DFT results

Ga3AlP2Sb2 (#156) by HSE => formation energy from the elements -0.30 eV per atom
Ag8SeF6 (#148) by r²SCAN => formation energy from the elements -0.96 eV per atom